DFT results

A Zn atom (bonded to 4 O; 2.54 Å from the defect) at interstitial H (charge +1; as a hydroxyl; nearest metals Zn at 2.5 Å, In at 2.6 Å, Ga at 2.9 Å, Zn at 2.9 Å and Zn at 3.1 Å) in a-InGaZnO4 (cooling rate 3 K/ps) was studied in HSE06 on r2SCAN geometries (remark: such values missed their lab check; a learned potential made the glass; includes a lasting rearrangement of the glass), where its ⁶⁷Zn quadrupole coupling C_Q (eQV_zz/h) equals 27.6 MHz.